DFT results

Compound & Space group & Method & Result \\
\hline
WNbCN & Pm & HSE & density of states within about 0.2 eV of the Fermi level 0.056 states/eV per atom \\
MoCu2 & P4/mmm & r²SCAN & density of states within about 0.2 eV of the Fermi level 0.780 states/eV per atom; Drude plasma energy (mean over directions) 6.704 eV; Drude plasma energy (in the basal plane) 6.290 eV; Drude plasma energy (along c) 7.464 eV; resistivity times mean free path, ρλ (mean over directions) 7.730 10⁻¹⁶ Ω m²; resistivity times mean free path, ρλ (in the basal plane) 8.963 10⁻¹⁶ Ω m² \\
AlW2V3 & P4/mmm & LDA+SOC & density of states within about 0.2 eV of the Fermi level 0.787 states/eV per atom \\
Hf3VC2Si2 & P3m1 & GGA-PBEsol & density of states within about 0.2 eV of the Fermi level 0.480 states/eV per atom; spin polarisation near the Fermi level 0.21 %; shear modulus (Hill average) 113.8 GPa; Young's modulus (Hill average) 282.0 GPa; elastic constant C11 294.8 GPa; elastic constant C12 103.1 GPa \\